Calculated properties

compound	space group	system	functional	remark	result	measured
Nb2C	P-3m1	-	r²SCAN	doubtful	mean Fermi velocity 3.133 10⁵ m/s	-
Ru₂Pd₄NiPtGe₄	I-42m	-	r2SCAN+rVV10	-	volume 14.9 Å³ per atom	-
Cs₂K₂BeAs₂	R-3m	-	RS-DDH	-	calculated smallest direct gap 1.933 eV	-
CaCoOS	Cmc2₁	-	HISS	-	volume 17.2 Å³ per atom	-
HfIr₂Cu	I4/mmm	-	HSE	-	density of states within about 0.2 eV of the Fermi level 0.548 states/eV per atom; mean Fermi velocity 5.047 10⁵ m/s	-
MgYAuGa	F-43m	uniaxial [110] strain of +2%, laterally clamped	MACE-MPA-0 (machine-learned potential)	-	energy relative to the unstrained cell 2.749 meV/atom; uniaxial stress, positive in tension 2.037 GPa	-
BaSn2Te3	P-3m1	-	GGA-PBEsol	-	volume 34.7 Å³ per atom	-
AuCNS	R3m	-	r²SCAN	-	volume 21.0 Å³ per atom	-
ZrTi₂C	C2/m	-	GGA-PBEsol	-	volume 15.4 Å³ per atom	-
Sr₂SbCl	R-3m	-	r²SCAN	doubtful	mean electron effective mass 0.43 electron masses	-
Mn₃HgS₂Te₂	P3m1	-	HSE	not the ground state	largest spin moment on one atom 4.623 μB	-
PbMg₄Te₃Se₂	C2/m	-	r²SCAN	-	hole mass (harmonic mean over directions) 0.430 m_e; highest zone-centre vibration of the computed cell 244.0 cm⁻¹	-
NbCo₃Al₂	P4/mmm	-	LDA	-	formation energy -0.51 eV per atom	-
CuAu-ordered CuInTe₂	-	-	GGA-PBEsol	without LO-TO splitting	highest zone-center phonon frequency 177 cm⁻¹	-
zinc blende GaN	F-43m	external pressure of 4 GPa	HSEsol	-	calculated band gap 3.29 eV	GaN (cubic, F-43m) at ambient pressure: band gap 3.3 eV
TiRh2Al3	Pm	-	HSE	-	density of states within about 0.2 eV of the Fermi level 0.358 states/eV per atom	-
H₈N₂IBr	P4mm	-	DD-r2SCANH	-	calculated band gap 6.41 eV	-
ordered In₀.₂₅Ga₀.₇₅As	Pmm2	-	SevenNet-0 (machine-learned potential)	-	formation energy -0.31 eV per atom	-
SrCdS2O8	P-3m1	-	r²SCAN	-	volume 14.5 Å³ per atom	-
Zr₂AlSi₂	Immm	-	MS-PBEl	-	volume 17.2 Å³ per atom	-
BaMgPH	P3m1	-	r²SCAN	-	formation energy -0.96 eV per atom	-
Rb₂TlInTe₂	Pm	-	HSE	-	calculated band gap 1.49 eV	-
In₃Ga₃AlP₇	R3m	-	GGA-PBEsol	-	volume 22.4 Å³ per atom	-
TiNbPtAl₅	Pmm2	-	mBEEF	doubtful: it includes the strain energy of another functional's geometry	formation energy -0.59 eV per atom	-